NbTiC2 [Pmmn], in the ZrTiC2 lattice; DFT-PBEsol; density of electronic states g(E) within roughly 0.2 eV on either side of the Fermi level: 0.344 states/eV per atom
Sc2InAlN4 [P2/m], uniaxial ε_[100] = +3.6%, ε_⊥ = 0; PET-OMAD-S (machine-learned potential); strain energy: 15.08 meV atom⁻¹; σ_uniaxial (tensile > 0): 11.94 GPa
Sc2RhNi [P4/mmm]; HISS; volume: 16 Å³/atom
Bi3AlSe6 [R3m]; GFN1-xTB (tight binding); C44: 9.06 GPa; Poisson's ratio (Hill): 0.384